Compound; Symmetry; Case; Method; Result
monoclinic Ca(IO3)2·H2O; P21/c; -; r2SCAN0; "high-frequency dielectric constant ε∞ 3.02; frequency of the lowest Γ-point optical mode 38 cm-1; highest zone-centre phonon wavenumber with the longitudinal-optical (LO) correction 3763 cm-1"
Zn2TeSe; R3m; -; strained cells' levels (r2SCAN, without spin-orbit coupling); valence-band deformation potential 3.3 eV
Cd2Zn; Fm-3m; (331) surface; r2SCAN; γ_surf 0.69 J/m^2
tetragonal BiCa4Hg3(101); I4/mmm; -; r2SCAN; γ_surf 0.72 J/m^2